Calculated properties

Compound; Space group; System; Functional; Result
NbLiO2; R3m, no. 160; absolute temperature 600 K; r²SCAN; "median velocity of phonons carrying heat along the worst-conducting direction 4.1 km/s; median lifetime of heat-carrying phonons along the direction of lowest thermal conductivity 3.6 ps"
CaAs2O6; P-31m, no. 162; absolute temperature 300 K; r²SCAN; "median velocity of phonons carrying heat along the worst-conducting direction 2.2 km/s; median lifetime of heat-carrying phonons along the direction of lowest thermal conductivity 13 ps"
Ga4TeSe3; P63mc; at 600 K; r2SCAN+rVV10; "median velocity of phonons carrying heat along the worst-conducting direction 1.3 km/s; median lifetime of heat-carrying phonons along the direction of lowest thermal conductivity 39 ps"
AlInBa2Se5; Cmc2_1, no. 36; absolute temperature 300 K; r2SCAN+rVV10; "v_median of heat carriers along the axis of largest κ 1.3 km/s; median lifetime of heat-carrying phonons along the direction of highest thermal conductivity 2.9 ps"
PbBa2O3; P-1, no. 2; absolute temperature 300 K; r²SCAN; "v_median of heat carriers along the axis of largest κ 1.3 km/s; median lifetime of heat-carrying phonons along the direction of highest thermal conductivity 11 ps"
Bi2PrO4Cl; P4/mmm, no. 123; absolute temperature 300 K; r²SCAN; "median velocity of phonons carrying heat along the worst-conducting direction 1.0 km/s; median lifetime of heat-carrying phonons along the direction of lowest thermal conductivity 18 ps"
CaZnGeO4; Cmcm; at 300 K; r²SCAN; "median velocity of phonons carrying heat along the worst-conducting direction 2.5 km/s; median lifetime of heat-carrying phonons along the direction of lowest thermal conductivity 13 ps"
orthorhombic PdS2; Pbca; at 600 K; r2SCAN+rVV10; "median velocity of phonons carrying heat along the worst-conducting direction 1.3 km/s; median lifetime of heat-carrying phonons along the direction of lowest thermal conductivity 28 ps"
MnBiSr2S5; Cmc2_1, no. 36; absolute temperature 300 K; r²SCAN; "median velocity of phonons carrying heat along the worst-conducting direction 1.5 km/s; median lifetime of heat-carrying phonons along the direction of lowest thermal conductivity 7.7 ps"
Mn2GeO4; Pnma; at 300 K; r2SCAN+U; "v_median of heat carriers along the axis of largest κ 2.5 km/s; median lifetime of heat-carrying phonons along the direction of highest thermal conductivity 9.2 ps"
LaCuMgS3; P21/m; at 300 K; r²SCAN; "v_median of heat carriers along the axis of largest κ 1.9 km/s; median lifetime of heat-carrying phonons along the direction of highest thermal conductivity 5.1 ps"
CeSrK2Se4; P2/m, no. 10; absolute temperature 300 K; r2SCAN+rVV10; "median velocity of phonons carrying heat along the worst-conducting direction 0.94 km/s; median lifetime of heat-carrying phonons along the direction of lowest thermal conductivity 11 ps"
TiCsBr3; C2/m, no. 12; absolute temperature 300 K; r2SCAN+U+rVV10; "v_median of heat carriers along the axis of largest κ 1.2 km/s; median lifetime of heat-carrying phonons along the direction of highest thermal conductivity 2.0 ps"
URb2O4; I4/mmm, no. 139; absolute temperature 600 K; r²SCAN; "v_median of heat carriers along the axis of largest κ 2.1 km/s; median lifetime of heat-carrying phonons along the direction of highest thermal conductivity 1.6 ps"
V2C; P-3m1, no. 164; absolute temperature 600 K; r²SCAN; "v_median of heat carriers along the axis of largest κ 3.1 km/s; median lifetime of heat-carrying phonons along the direction of highest thermal conductivity 12 ps"
NbMg2N3; C2/c, no. 15; absolute temperature 300 K; r²SCAN; "v_median of heat carriers along the axis of largest κ 4.0 km/s; median lifetime of heat-carrying phonons along the direction of highest thermal conductivity 24 ps"
CdI2-type SiS2; P-3m1; at 300 K; r2SCAN+rVV10; "v_median of heat carriers along the axis of largest κ 3.9 km/s; median lifetime of heat-carrying phonons along the direction of highest thermal conductivity 5.4 ps"
WLa3O6Cl3; P6_3/m, no. 176; absolute temperature 600 K; r²SCAN; "v_median of heat carriers along the axis of largest κ 2.0 km/s; median lifetime of heat-carrying phonons along the direction of highest thermal conductivity 2.8 ps"
TiCrIn2F8; P-1, no. 2; absolute temperature 300 K; r2SCAN+U+rVV10; "median velocity of phonons carrying heat along the worst-conducting direction 1.4 km/s; median lifetime of heat-carrying phonons along the direction of lowest thermal conductivity 2.4 ps"
W2Gd2O9; P2_1/c, no. 14; absolute temperature 300 K; r²SCAN; "median velocity of phonons carrying heat along the worst-conducting direction 1.6 km/s; median lifetime of heat-carrying phonons along the direction of lowest thermal conductivity 8.1 ps"
CrCu2Se4; I-42m, no. 121; absolute temperature 600 K; r2SCAN+rVV10; "v_median of heat carriers along the axis of largest κ 1.4 km/s; median lifetime of heat-carrying phonons along the direction of highest thermal conductivity 9.4 ps"
ZrTl2S3; P2_1/m, no. 11; absolute temperature 300 K; r2SCAN+rVV10; "v_median of heat carriers along the axis of largest κ 1.5 km/s; median lifetime of heat-carrying phonons along the direction of highest thermal conductivity 2.1 ps"
T′-CuPr2O4; I4/mmm, no. 139; absolute temperature 300 K; r²SCAN; "median velocity of phonons carrying heat along the worst-conducting direction 2.1 km/s; median lifetime of heat-carrying phonons along the direction of lowest thermal conductivity 7.2 ps"
KYGeS4; P21; at 300 K; r2SCAN+rVV10; "v_median of heat carriers along the axis of largest κ 1.9 km/s; median lifetime of heat-carrying phonons along the direction of highest thermal conductivity 6.3 ps"